First-principles data

PET-MAD-S 1.6 (machine-learned potential) run on NbMo₂ReS₈ (space group No. 25) (remark: doubtful: it includes the strain energy of another functional's geometry) finished: formation energy = -0.92 eV per atom
PBE+D3(BJ) run on HfSTe (space group No. 156), ultrathin sheet, 1 layer finished: energy of cleavage = 0.43 J m-2
PBE+D3(BJ) run on ordered AlSb₀.₅As₀.₅ (space group No. 99), ultrathin sheet, 1 layer (remark: doubtful) finished: ionisation energy = 4.59 eV
r2SCAN run on TaNbCN (space group No. 8), (010) face, 4.5 Å film finished: average DOS within approximately ±0.2 eV of the Fermi level = 0.646 states/eV per atom
PBEsol run on m-zirconia, substitutional phosphorus impurity at the oxygen site (PO) (3-fold site), 1 in 16 finished: length of lattice vector a = 5.181 angstrom, lattice parameter b = 5.331 angstrom, c = 5.222 angstrom, average distance from the impurity site to the 3 nearest atoms = 2.529 angstrom, volume change per atom = 1.830 %
WC run on hafnium monosilicide, film, in (100) orientation,, about 14 Å thick finished: average DOS within approximately ±0.2 eV of the Fermi level = 0.479 states/eV per atom
PBEsol run on Hf3Zr2N5 (space group R-3m), neutral O interstitial, 40-atom cell finished: average DOS within approximately ±0.4 eV of the Fermi level = 0.282 states/eV per atom
PBE run on MgZrN₂ (space group No. 166), substitutional aluminum impurity at the magnesium site (AlMg), 1 in 7 finished: length of lattice vector a = 3.200 angstrom, c = 15.33 angstrom, average distance from the impurity site to the 6 nearest atoms = 2.180 angstrom, volume change per atom = -1.907 %
SevenNet-l3i5 (machine-learned potential) run on ordered Mg₀.₇₅Zn₀.₂₅Se₀.₇₅S₀.₂₅ (space group No. 123) finished: Hill-averaged shear modulus GH = 34.95 GPa, Hill-averaged Young's modulus = 89.69 GPa
PET-OMAD-S (machine-learned potential) run on hcp Hf (space group P63/mmc), (10-10) surface, 5.5 Å film finished: surface formation energy = 1.76 J m-2
HSE06@PBE run on ordered Mo₀.₅W₀.₅Se₁.₅Te₀.₅, ultrathin sheet (remark: doubtful) finished: E_vac − E_CBM = 3.16 eV
vdW-DF-C09 run on GeSi5C5Sn (space group P3m1), Ga substituting for Si (site 1 of 5), 1 in 20 finished: average DOS within approximately ±0.4 eV of the Fermi level = 0.091 states/eV per atom